First-principles data

formula, space group, case, method, remark, result
TaNiGa, P-6m2, "(11-20) surface, 4.1 Å film", optPBE-vdW, -, density of states within about 0.2 eV of the Fermi level 0.972 states/eV per atom
RbBrF, No. 69, -, DFT (PBEsol), -, volume 26.2 Å³ per atom
ordered Sn₀.₅Si₀.₁₂₅Ge₀.₃₇₅, No. 6, -, HISS+SOC, -, calculated gap between filled and empty levels 0.150 eV
PtCaAs, No. 26, "Ba on the Ca site (next to 4 As and 6 Pt), 1-in-8 replacement", r2SCAN+rVV10+SOC, doubtful: it includes the strain energy of another functional's geometry, substitution energy 0.57 eV